Calculated properties

gas-phase reaction GeEt4 → GeEt3 + Et / a collision-limit estimate on r2SCAN-D4//PBE0-D3(BJ) (remark: not checked against measurements) / log10 of an upper bound on the high-pressure rate constant in s⁻¹ (200 °C) -11.2 / log10 of an upper bound on the high-pressure rate constant in s⁻¹ (300 °C) -5.6 / log10 of an upper bound on the high-pressure rate constant in s⁻¹ (400 °C) -1.7
gas-phase reaction SnCl3(OAc) → SnCl3 + OAc / a collision-limit estimate on PBE0-D3(BJ) (remark: not checked against measurements) / log10 of an upper bound on the high-pressure rate constant in s⁻¹ (200 °C) -16.5 / log10 of an upper bound on the high-pressure rate constant in s⁻¹ (300 °C) -10.2 / log10 of an upper bound on the high-pressure rate constant in s⁻¹ (400 °C) -5.7
gas-phase reaction TeEt2 → TeEt + Et / a collision-limit estimate on ωB97M(2)//PBE0-D3(BJ) (remark: not checked against measurements) / log10 of an upper bound on the high-pressure rate constant in s⁻¹ (200 °C) -4.6 / log10 of an upper bound on the high-pressure rate constant in s⁻¹ (300 °C) -0.3 / log10 of an upper bound on the high-pressure rate constant in s⁻¹ (400 °C) 2.7
gas-phase reaction SnF4(AsH3) → SnF4 + AsH3 / a collision-limit estimate on ωB97M(2)//PBE0-D3(BJ) (remark: not checked against measurements; at the collision or kT/h limit) / log10 of an upper bound on the high-pressure rate constant in s⁻¹ (400 °C) 13.1
gas-phase reaction Al(CF3)Cl2 → AlCl2 + CF3 / a collision-limit estimate on ωB97M-V//PBE0-D3(BJ) (remark: not checked against measurements) / log10 of an upper bound on the high-pressure rate constant in s⁻¹ (200 °C) -17.9 / log10 of an upper bound on the high-pressure rate constant in s⁻¹ (300 °C) -11.6 / log10 of an upper bound on the high-pressure rate constant in s⁻¹ (400 °C) -7.2
gas-phase reaction VCl4 → VCl3 + Cl / a collision-limit estimate on PBE0-D3(BJ) (remark: not checked against measurements) / log10 of an upper bound on the high-pressure rate constant in s⁻¹ (200 °C) -15.1 / log10 of an upper bound on the high-pressure rate constant in s⁻¹ (300 °C) -9.5 / log10 of an upper bound on the high-pressure rate constant in s⁻¹ (400 °C) -5.5
gas-phase reaction Rh(EtCp)(cod) → Rh(EtCp) + cod, cod: 1,5-cyclooctadiene / a collision-limit estimate on CCSD(T)//PBE0-D3(BJ) (remark: not checked against measurements) / log10 of an upper bound on the high-pressure rate constant in s⁻¹ (200 °C) -21.5 / log10 of an upper bound on the high-pressure rate constant in s⁻¹ (300 °C) -14.0 / log10 of an upper bound on the high-pressure rate constant in s⁻¹ (400 °C) -8.7
gas-phase reaction SiCl3(OCH2CF3) → SiCl3 + OCH2CF3 / a collision-limit estimate on ωB97M-V//PBE0-D3(BJ) (remark: not checked against measurements) / log10 of an upper bound on the high-pressure rate constant in s⁻¹ (200 °C) -33.9 / log10 of an upper bound on the high-pressure rate constant in s⁻¹ (300 °C) -24.5 / log10 of an upper bound on the high-pressure rate constant in s⁻¹ (400 °C) -17.8
the gas-phase reaction BCl3(NMe3) → BCl3 + NMe3 / a collision-limit estimate on CCSD(T)//PBE0-D3(BJ) (remark: not checked against measurements) / log10 of an upper bound on the high-pressure rate constant in s⁻¹ (200 °C) 4.2 / log10 of an upper bound on the high-pressure rate constant in s⁻¹ (300 °C) 6.8 / log10 of an upper bound on the high-pressure rate constant in s⁻¹ (400 °C) 8.6
gas-phase reaction [Sc(NH2)3]2 → 2 Sc(NH2)3 / a collision-limit estimate on PBE0-D3(BJ) (remark: not checked against measurements) / log10 of an upper bound on the high-pressure rate constant in s⁻¹ (200 °C) -9.7 / log10 of an upper bound on the high-pressure rate constant in s⁻¹ (300 °C) -4.8 / log10 of an upper bound on the high-pressure rate constant in s⁻¹ (400 °C) -1.4
gas-phase reaction GeMe3(NMe2) → GeMe2(NMe2) + Me / a collision-limit estimate on CCSD(T)//PBE0-D3(BJ) (remark: not checked against measurements) / log10 of an upper bound on the high-pressure rate constant in s⁻¹ (200 °C) -17.4 / log10 of an upper bound on the high-pressure rate constant in s⁻¹ (300 °C) -11.2 / log10 of an upper bound on the high-pressure rate constant in s⁻¹ (400 °C) -6.8
gas-phase reaction InMe(NMe2)2 → In(NMe2)2 + Me / a collision-limit estimate on ωB97M(2)//PBE0-D3(BJ) (remark: not checked against measurements) / log10 of an upper bound on the high-pressure rate constant in s⁻¹ (200 °C) -12.0 / log10 of an upper bound on the high-pressure rate constant in s⁻¹ (300 °C) -6.8 / log10 of an upper bound on the high-pressure rate constant in s⁻¹ (400 °C) -3.1